Computed values

Si-I, complex formed by a Ga substitutional and a Ge substitutional (Ga_{Si}–Ge_{Si}), charge -1 by DFT (r2SCAN) (remark: such values missed their lab check; one k-point can split like atoms by about 0.3 eV; the frozen core may make Si's shifts 10 to 20% too large) => initial-state Si 2p core-level binding energy shift relative to the pristine crystal, averaged over 3 atoms at 3.0 Å from the defect center (lower value of 2 inequivalent site types at that distance) -0.69 eV, silicon 2p initial-state chemical shift in binding energy, referenced to the perfect lattice and averaged over the 3 atoms in the higher-valued of 2 distinct sets lying 3.0 Å from the centre of the defect -0.30 eV, initial-state Si 2p core-level binding energy shift relative to the pristine crystal, averaged over 2 atoms at 4.0 Å from the defect center (lower value of 2 inequivalent site types at that distance) -0.32 eV, silicon 2p initial-state chemical shift in binding energy, referenced to the perfect lattice and averaged over the 5 atoms in the higher-valued of 2 distinct sets lying 4.0 Å from the centre of the defect -0.26 eV, initial-state Si 2p core-level shift ΔE_B with respect to the perfect crystal for the atom at 4.8 Å from the defect centre -0.33 eV, initial-state contribution to the Si 2p XPS binding-energy shift from the pristine crystal, averaged over 2 atoms 4.9 Å from the defect centre -0.33 eV